Computed values

tetragonal BaSrTi<sub>2</sub>O<sub>6</sub>(110) [perovskite (100)]/monoclinic Al<sub>2</sub>O<sub>3</sub>(100) junction by r²SCAN+rVV10 -> separation work 2.06 J/m², shortest distance across the interface 1.93 angstrom, interface dipole (ID) -0.595 eV
cubic Gd<sub>2</sub>O<sub>3</sub>(110)/cubic AlP(110) junction by r²SCAN+rVV10 -> separation work 2.13 J/m², shortest distance across the interface 1.77 angstrom, interface dipole (ID) -3.14 eV
rhombohedral Ti<sub>5</sub>Al<sub>2</sub>C<sub>3</sub>(0001)/hexagonal GaN(10-10) by r²SCAN+rVV10 with HSE06 band edges (remark: this method failed a lab check: a barrier's change between two metals on one substrate) -> n-type Schottky barrier 0.774 eV, p-type Schottky barrier 2.43 eV
Hf on InGaAs2(001) by r²SCAN with HSE06 band edges (remark: this method failed a lab check: a barrier's change between two contacts on one III–V crystal; this method failed a lab check: a barrier's change between two nitrides or other such compounds on Si or Ge) -> n-type Schottky barrier -0.156 eV, p-type Schottky barrier 0.675 eV